Calculated properties

| crystal | system | functional | remark | result |
|---|---|---|---|---|
| germanium-doped ZrO₂ in the polar Pca2_1 phase, Ge on 6.25% of cation sites | (111) film at +2% biaxial strain, one quasi-random Zr30Ge2O64 cell, single domain, axis 1 the long one and 3 along the polarization as counted from fluorite | DFT-LDA | not checked against measurements | piezoelectric modulus d33,f of a laterally clamped film along the surface normal 2.64 pm/V |
| SiCl₄ on fluorinated monoclinic HfO₂(001) with F_br at 7.6 nm⁻² | coverage 0.95 per nm², reacted: split into SiCl3 (on Hf and O) and Cl (on Hf), 1 Si-Cl bond opened | r²SCAN+rVV10 | not checked against measurements; one of several forms of this termination; the surface is metastable, as it has a lower form; other products may be lower | reactive chemisorption energy, gas-phase reference (negative = exothermic) -1.68 eV |
| an isolated pair of neutral He and Al atoms | lowest electronic state found, classical scattering by the repulsive part of the potential, by centre-of-mass energy | scalar-relativistic LDA | not checked against measurements | diffusion cross section at 100 eV 1.10 Å²; diffusion cross section at 300 eV 0.447 Å²; diffusion cross section at 1000 eV 0.133 Å²; diffusion cross section at 3000 eV 0.0380 Å² |
| OH- and NH-terminated β-Si₃N₄(0001) (6.0 OH/nm², 6.0 NH/nm²) | reaction N-H* + Mo(NMe2)4 → N-Mo(NMe2)3* + HNMe2 (Mo(NMe2)4 = tetrakis(dimethylamido)molybdenum), 1.50 nm² cell, gas at 10 Pa | transition-state theory on HSE06-D3(BJ)//r²SCAN+rVV10 | r2SCAN+rVV10 missed its lab check on sticking probabilities; a higher saddle may lie on the way; a structure isn't fully relaxed; an unconfirmed saddle; its electronic state is in doubt; other bonds change too; the product isn't quite the equation's; the slab has a lower form; with estimated vibrations | log10 of the net turnover frequency in s⁻¹ at 150 °C, neglecting competing reactions -9.0; log10 of the net turnover frequency in s⁻¹ at 250 °C, neglecting competing reactions -8.0; log10 of the net turnover frequency in s⁻¹ at 350 °C, neglecting competing reactions -7.4; log10 of the net turnover frequency in s⁻¹ at 450 °C, neglecting competing reactions -6.9 |
| CH₃CH₂I adsorbed on the W (110) facet | - | detailed balance with unit sticking on optB88-vdW//rev-vdW-DF2 | the same calculation in rev-vdW-DF2 missed its lab check on binding energies | log₁₀ of the desorption rate coefficient in s⁻¹ at 200 °C 2.5; log₁₀ of the desorption rate coefficient in s⁻¹ at 300 °C 4.9; log₁₀ of the desorption rate coefficient in s⁻¹ at 400 °C 6.5 |
| dissociation step Mo(NH₃)F(ad) → MoF(ad) + NH₃(ad) on β-Mo₂N(001) with mixed Mo/N termination | - | harmonic transition-state theory on rev-vdW-DF2 | this method missed its lab check on barriers | log10 k_fwd (s⁻¹) at 200 °C 9.8; log10 k_fwd (s⁻¹) at 300 °C 10.2; log10 k_fwd (s⁻¹) at 400 °C 10.6 |
| trisilylamine adsorbed on bare Pt(111) | coverage 0.94 per nm², reacted: split into Si3NH3 (on Pt) and 6 × H (on Pt), 6 Si-H bonds opened | r²SCAN+rVV10 | - | summed Bader charge over the original adsorbate atoms 3.46 e; change in surface work function due to the adsorbate -0.99 eV |
| product complex of the gas-phase protolysis Ir(acac)(cod) + CH3OH → Ir(CH3O)(cod) + Hacac | singlet; Hacac: acetylacetone (enol), acac: acetylacetonate, cod: 1,5-cyclooctadiene | ωB97X-D3(BJ) | - | entropy relative to the separated reactants at 298 K and 1 bar -159.2 J/(mol K); sum of Hirshfeld charges on the atoms of the first reactant 0.17 e |